PBEsol gives CaB4O7 (Cmcm) a speed of sound (shear waves, polycrystal) of 5.863 km s⁻¹ and a Debye characteristic temperature from elastic data of 959.3 K. PBEsol predicts that orthorhombic ordered CdS0.25Se0.75 (#25) has a speed of sound (shear waves, polycrystal) of 1.706 km s⁻¹ and a Debye characteristic temperature from elastic data of 190.3 K. PBEsol gives Sr2HfS4 (Pbam) a speed of sound (shear waves, polycrystal) of 2.566 km s⁻¹ and a Debye characteristic temperature from elastic data of 294.3 K. r2SCAN predicts that monoclinic Bi1 La1 Rb2 S4 (#10) (under 1 GPa) has a speed of sound (shear waves, polycrystal) of 2.318 km s⁻¹ and a Debye characteristic temperature from elastic data of 249.5 K. r2SCAN gives rhombohedral Co1 Rh4 Si2 (#166) a speed of sound (shear waves, polycrystal) of 3.039 km s⁻¹ and a Debye characteristic temperature from elastic data of 427.2 K. r2SCAN predicts that hexagonal Cu1 Ni5 (#187) has a speed of sound (shear waves, polycrystal) of 2.999 km s⁻¹ and a Debye characteristic temperature from elastic data of 453.5 K. PBEsol predicts that triclinic Au3 In1 O6 (#2) (remark: doubtful: it relaxed to a cell whose proportions differ from the given one's by over 8%) has a speed of sound (shear waves, polycrystal) of 1.758 km s⁻¹ and a Debye characteristic temperature from elastic data of 247.8 K. PBEsol predicts that MoAgCl6 (R-3) has a speed of sound (shear waves, polycrystal) of 1.723 km s⁻¹ and a Debye characteristic temperature from elastic data of 202.5 K.